DFT results

1. HfZrO₄ (HZO) [P1̄], substitutional Ce impurity at the Zr site, chemically ordered alloy: r2SCAN (remark: this charge state isn't settled) Bader charge of the Ce atom (defect charge +2) 2.41 e